Relaxed structures from a DFT study of amorphous Ni3Al; melt-quenched, begun with parallel moments

They can include metastable forms, forms that only their symmetry keeps from distorting, and reference structures, such as a clean host or a free molecule. Many lattices were held, and may come from another functional. Learned potentials proposed many of the starting structures, and made any amorphous part.

A cell of the glass (35 Al and 105 Ni atoms), relaxed in PBEsol with its volume free:
140
Lattice="11.6601 0 0 0 11.6601 0 0 0 11.6601" pbc="T T T"
Ni 2.734 2.098 0.141
Al 1.025 6.084 0.142
Ni 9.177 7.6 0.106
Ni 6.339 11.537 0.079
Al 6.458 2.845 0.234
Ni 3.404 5.954 0.205
Al 7.814 5.576 0.285
Ni 2.313 10.915 0.311
Ni 10.303 5.486 0.41
Ni 5.329 9.483 0.612
Ni 8.862 11.307 0.624
Al 0.109 3.453 0.668
Ni 3.238 8.332 0.793
Ni 0.781 1.121 0.869
Ni 5.593 5.02 1.093
Ni 8.477 1.958 1.249
Ni 7.087 7.853 1.225
Al 4.218 0.564 1.314
Ni 11.303 7.821 1.305
Al 11.242 10.831 1.403
Ni 2.357 4.293 1.6
Ni 4.519 2.917 1.874
Ni 9.406 9.203 1.978
Ni 6.48 1.139 2.117
Ni 10.596 1.94 2.223
Al 9.343 4.089 2.243
Ni 4.742 6.851 2.165
Ni 1.442 9.084 2.151
Al 7.29 10.369 2.193
Ni 0.193 5.72 2.306
Ni 3.595 10.132 2.297
Ni 6.947 3.508 2.392
Ni 9.434 6.625 2.351
Al 2.406 6.661 2.416
Ni 2.252 2.06 2.489
Ni 1.716 11.414 2.568
Ni 7.258 5.831 2.689
Ni 9.408 0.004 2.899
Ni 5.554 8.908 2.892
Ni 0.478 3.503 3.09
Ni 7.767 8.128 3.423
Ni 5.273 11.252 3.406
Ni 5.278 4.769 3.455
Ni 8.407 2.18 3.64
Ni 11.193 10.01 3.626
Ni 3.487 8.313 3.797
Al 0.213 0.797 3.944
Al 3.39 3.598 3.962
Al 3.416 0.724 4.102
Ni 5.556 2.192 4.072
Ni 10.475 5.07 4.061
Ni 0.915 7.613 4.072
Ni 7.356 0.177 4.199
Al 10.15 7.942 4.284
Al 5.86 6.929 4.373
Ni 8.87 9.939 4.492
Al 1.734 9.971 4.499
Ni 10.464 2.72 4.58
Al 1.248 5.283 4.555
Ni 7.303 4.167 4.685
Ni 3.552 6.036 4.741
Ni 8.483 6.236 4.756
Ni 1.583 2.489 4.943
Al 6.229 9.766 4.984
Al 9.558 0.477 5.271
Ni 3.865 10.192 5.63
Ni 5.461 0.316 5.814
Al 7.214 1.891 5.82
Ni 5.154 4.064 5.808
Ni 7.726 8.201 5.774
Ni 1.965 0.357 5.889
Ni 10.961 6.399 5.884
Ni 3.806 2.067 6.027
Al 2.732 8.055 5.988
Ni 11.448 10.754 5.991
Ni 0.156 3.97 6.144
Al 9.38 4.511 6.162
Ni 0.291 8.528 6.194
Ni 11.547 1.456 6.318
Ni 2.726 4.166 6.281
Ni 5.174 8.009 6.386
Ni 7.801 10.939 6.418
Ni 6.586 6.019 6.486
Ni 9.403 2.285 6.866
Ni 1.444 6.228 6.874
Ni 9.619 9.209 6.912
Ni 7.328 3.747 7.114
Al 3.953 6.015 7.148
Ni 1.882 10.12 7.125
Ni 8.961 6.707 7.223
Ni 5.772 10.124 7.404
Ni 1.995 2.111 7.559
Ni 9.882 11.546 7.643
Al 3.784 0.066 7.742
Ni 5.539 1.973 7.656
Ni 10.975 5.229 7.992
Ni 7.152 8.126 7.974
Ni 7.786 1.052 8.125
Ni 11.033 7.448 8.091
Ni 3.811 9.045 8.117
Ni 11.396 2.841 8.177
Ni 5.355 4.428 8.181
Al 0.615 0.292 8.316
Al 1.547 4.286 8.372
Al 1.492 8.221 8.377
Ni 9.174 3.932 8.668
Al 7.431 5.632 8.666
Ni 7.817 10.295 8.67
Ni 5.326 6.937 8.836
Ni 11.309 9.783 8.804
Al 3.715 2.857 9.056
Ni 5.976 0.053 9.218
Al 9.802 1.766 9.342
Al 9.253 8.432 9.257
Al 6.92 2.976 9.365
Ni 3.587 5.356 9.509
Ni 1.347 6.254 9.493
Ni 2.132 10.161 9.543
Ni 5.789 9.19 9.725
Ni 2.577 0.794 9.815
Ni 9.416 5.977 9.872
Ni 9.514 11.174 9.966
Ni 11.235 4.348 10.142
Al 3.43 7.808 10.124
Ni 0.659 2.116 10.244
Ni 7.31 7.338 10.308
Ni 5.942 5.096 10.424
Ni 11.195 7.417 10.484
Al 4.215 10.742 10.529
Ni 0.261 11.348 10.642
Ni 7.876 1.247 10.66
Ni 4.873 1.514 10.662
Ni 1.961 4.124 10.775
Ni 8.997 3.545 11.119
Al 7.704 9.594 11.177
Ni 4.226 3.778 11.283
Al 1.088 8.979 11.313
Ni 10.365 9.521 11.308
Ni 5.303 7.219 11.451
Ni 10.332 1.336 11.552

A cell of the glass (35 Al and 105 Ni atoms), relaxed in PBEsol with its volume free:
140
Lattice="11.6343 0 0 0 11.6343 0 0 0 11.6343" pbc="T T T"
Al 2.005 11.475 0.01
Al 9.737 7.012 0.082
Al 5.073 11.177 0.077
Al 5.98 6.721 0.236
Ni 9.701 4.545 0.306
Al 7.348 3.758 0.449
Ni 3.465 5.618 0.688
Al 9.195 0.027 0.838
Ni 2.17 7.705 0.791
Ni 1.27 2.049 0.876
Ni 5.975 9.141 0.934
Ni 3.679 1.229 0.994
Ni 11.452 8.186 1.085
Ni 6.574 1.367 1.332
Al 1.132 5.41 1.25
Ni 11.267 10.456 1.394
Ni 8.001 5.899 1.529
Ni 8.953 9.158 1.495
Ni 3.612 9.926 1.475
Ni 8.964 2.378 1.592
Ni 4.858 3.161 1.584
Ni 11.09 1.093 1.883
Ni 11.255 3.532 1.904
Ni 4.382 7.585 1.977
Ni 5.582 5.398 2.088
Ni 10.654 6.127 2.104
Ni 2.395 3.668 2.249
Ni 7.147 10.789 2.199
Ni 1.918 0.219 2.321
Al 1.559 9.447 2.361
Ni 6.791 7.65 2.6
Ni 4.84 0.028 2.757
Ni 6.942 3.533 2.799
Ni 1.067 7.238 2.93
Al 9.272 4.421 2.982
Al 3.026 5.875 3.113
Ni 10.64 8.894 3.234
Ni 9.573 11.279 3.224
Al 7.802 1.253 3.374
Ni 8.955 7.119 3.386
Al 5.315 9.391 3.398
Al 3.261 1.821 3.482
Ni 0.806 2.237 3.609
Ni 0.639 4.901 3.602
Ni 4.399 4.033 3.694
Ni 10.058 2.097 3.805
Al 8.22 9.413 3.84
Al 0.272 11.265 3.808
Ni 7.26 5.628 3.906
Ni 5.62 1.954 3.964
Ni 3.207 8.315 3.95
Ni 5.099 6.588 4.13
Ni 2.831 10.667 4.274
Al 11.096 6.765 4.579
Ni 6.583 11.168 4.623
Ni 0.881 9.026 4.654
Ni 8.242 3.27 4.849
Ni 2.205 3.819 4.87
Ni 10.532 4.191 5.076
Ni 6.104 4.096 5.217
Ni 1.961 6.717 5.164
Ni 6.76 7.996 5.17
Ni 10.307 10.194 5.32
Ni 1.941 1.116 5.43
Al 4.482 0.38 5.476
Ni 8.664 0.536 5.474
Ni 9.42 8.05 5.482
Ni 11.143 0.871 5.566
Al 3.941 5.207 5.75
Ni 4.754 9.742 5.682
Ni 4.009 2.634 5.794
Al 8.648 5.648 5.825
Al 6.655 1.882 6.165
Ni 4.422 7.473 6.239
Ni 2.59 8.924 6.22
Ni 8.042 9.909 6.24
Ni 0.574 2.876 6.348
Al 0.624 5.252 6.409
Al 9.699 2.395 6.607
Ni 6.342 6.014 6.712
Ni 0.381 7.959 6.711
Al 0.621 10.46 6.666
Ni 2.839 11.169 6.973
Ni 6.389 11.323 7.061
Ni 7.714 3.76 7.227
Ni 8 7.736 7.268
Ni 5.298 3.739 7.355
Ni 10.231 6.694 7.384
Ni 6.038 8.913 7.429
Al 9.811 11.46 7.432
Ni 2.546 4.225 7.455
Ni 2.356 6.881 7.526
Ni 10.216 4.38 7.622
Ni 9.97 9.112 7.571
Ni 0.403 0.985 7.77
Al 2.609 1.842 7.834
Ni 4.923 1.394 7.864
Ni 4.289 5.765 8.02
Ni 8.08 1.275 8.126
Ni 8.289 5.722 8.357
Ni 1.838 9.203 8.432
Ni 4.545 10.668 8.383
Al 4.125 8.231 8.624
Al 0.497 3.509 8.695
Ni 0.607 5.894 8.682
Al 7.801 9.894 8.746
Ni 11.287 10.485 9.034
Ni 10.32 1.793 9.11
Ni 6.532 2.702 9.145
Al 6.201 4.996 9.159
Ni 6.559 7.341 9.223
Al 11.455 8.078 9.228
Ni 1.779 11.374 9.196
Ni 4.049 3.326 9.298
Ni 9.079 7.727 9.403
Al 8.794 3.614 9.546
Ni 6.301 0.262 9.558
Ni 10.234 5.572 9.773
Ni 9.185 11.452 9.846
Ni 2.414 5.024 9.867
Ni 3.723 0.844 9.987
Ni 2.268 7.463 9.995
Ni 5.754 9.485 10.049
Ni 1.319 1.879 10.113
Ni 4.373 6.297 10.185
Ni 3.291 9.975 10.306
Ni 7.903 5.822 10.716
Ni 8.052 1.673 10.854
Ni 11.359 0.128 10.993
Al 5.421 2.075 11.04
Ni 0.417 4.117 11.023
Ni 0.396 6.572 11.045
Ni 0.962 9.403 10.969
Ni 10.088 9.483 10.969
Al 7.733 8.514 11.126
Ni 5.238 4.426 11.261
Al 10.577 2.312 11.428
Ni 4.165 8.207 11.371
Ni 7.407 10.803 11.364
Al 2.944 3.327 11.468

A cell of the glass (35 Al and 105 Ni atoms), relaxed in PBEsol with its volume free:
140
Lattice="11.6459 0 0 0 11.6459 0 0 0 11.6459" pbc="T T T"
Ni 10.682 8.429 -0.001
Ni 10.896 1.821 0.077
Ni 4.568 4.164 0.079
Al 5.663 9.679 0.066
Al 1.214 0.265 0.287
Al 10.591 6.102 0.293
Ni 2.947 5.79 0.464
Ni 8.438 2.826 0.643
Ni 2.117 8.292 0.59
Ni 2.44 3.203 0.766
Ni 9.012 0.523 0.947
Al 8.271 5.176 0.888
Ni 4.966 0.083 1.226
Ni 6.406 3.959 1.419
Ni 10.392 3.997 1.429
Ni 6.808 8.009 1.397
Ni 0.443 9.793 1.49
Ni 4.315 8.308 1.581
Ni 7.333 10.585 1.572
Ni 0.189 7.327 1.827
Ni 1.005 4.904 1.9
Al 5.015 6.066 1.865
Ni 9.117 7.242 1.921
Al 9.723 9.669 1.919
Ni 11.075 0.236 2.023
Ni 2.754 1.014 2.041
Al 7.064 1.515 2.012
Ni 4.65 2.408 1.973
Al 0.689 2.315 2.066
Al 2.817 10.123 2.099
Ni 3.396 4.435 2.461
Ni 9.656 2.092 2.641
Al 2.447 6.841 2.608
Ni 7.181 5.85 2.835
Al 5.549 9.871 2.995
Ni 8.01 3.71 3.248
Ni 8.878 11.5 3.273
Ni 7.904 9.074 3.352
Ni 1.237 11.211 3.412
Ni 5.472 4.247 3.515
Al 9.817 5.423 3.496
Ni 1.177 8.764 3.535
Ni 5.736 0.494 3.56
Ni 5.802 7.601 3.647
Ni 10.503 8.024 3.629
Ni 11.387 3.634 3.669
Ni 3.64 8.693 3.837
Ni 3.561 11.435 3.927
Ni 0.504 6.173 3.992
Ni 10.828 10.35 4.059
Al 11.052 1.105 4.281
Ni 1.856 1.626 4.29
Ni 4.162 2.21 4.34
Al 2.019 4.078 4.291
Ni 4.021 6.112 4.303
Ni 7.74 1.591 4.363
Ni 8.276 7.065 4.39
Ni 9.574 2.877 5.012
Al 7.359 10.783 4.998
Ni 2.177 7.31 5.178
Al 6.576 3.473 5.344
Ni 6.264 5.952 5.426
Ni 9.306 9.138 5.375
Ni 2.412 9.824 5.471
Ni 4.98 10.396 5.489
Ni 10.33 6.86 5.606
Ni 6.764 8.551 5.56
Ni 9.293 0.324 5.748
Ni 4.336 4.175 5.654
Ni 11.273 4.774 5.723
Ni 5.95 0.97 5.806
Ni 8.564 4.927 5.754
Al 0.225 8.866 5.77
Ni 0.695 11.459 5.847
Ni 0.332 2.533 5.939
Ni 4.394 8.146 5.975
Al 3.288 0.449 6.254
Ni 2.068 5.161 6.323
Ni 2.631 2.695 6.376
Ni 7.921 2.399 6.796
Al 8.305 7.224 6.76
Al 4.167 6.105 6.918
Ni 5.069 2.437 7.245
Al 10.176 3.46 7.226
Al 0.359 6.442 7.269
Ni 2.178 8.008 7.348
Ni 8.236 9.801 7.281
Al 10.479 10.717 7.366
Al 7.471 0.266 7.549
Ni 10.337 8.275 7.554
Al 5.84 9.34 7.581
Ni 3.425 9.981 7.553
Ni 6.325 4.447 7.671
Ni 6.267 6.94 7.72
Al 0.81 1.155 7.801
Ni 9.73 5.667 7.824
Ni 5.037 0.063 7.924
Ni 9.807 1.279 7.944
Ni 3.621 4.181 7.996
Ni 0.962 10.016 8.078
Al 1.294 3.762 8.164
Ni 3.162 1.813 8.588
Ni 4.25 7.727 8.562
Ni 8.418 3.655 8.683
Ni 2.32 6.108 8.872
Ni 8.272 8.309 9
Ni 6.785 1.787 9.155
Ni 0.45 7.811 9.169
Ni 10.993 2.815 9.369
Ni 11.604 5.262 9.395
Al 7.692 5.886 9.357
Ni 6.822 10.386 9.41
Ni 8.966 11.247 9.442
Al 2.472 11.375 9.444
Ni 4.952 5.63 9.534
Ni 10.438 9.471 9.525
Ni 11.388 0.199 9.613
Al 4.923 3.146 9.621
Ni 4.548 9.774 9.614
Ni 10.029 6.978 9.739
Al 2.5 8.546 9.813
Ni 6.266 7.955 10.026
Al 5.082 0.327 10.233
Al 8.941 1.839 10.238
Ni 1.376 1.986 10.197
Ni 2.695 4.144 10.213
Ni 7.007 3.944 10.607
Ni 9.59 4.412 10.62
Ni 0.853 9.877 10.683
Ni 4.23 7.549 11.038
Ni 1.049 6.552 11.079
Ni 7.233 0.23 11.21
Al 8.396 9.594 11.165
Ni 3.425 1.437 11.308
Al 0.467 3.968 11.311
Ni 8.336 7.242 11.299
Ni 6.234 6.05 11.517
Ni 3.248 10.454 11.498
Ni 10.5 10.851 11.53
Ni 5.87 2.108 11.592
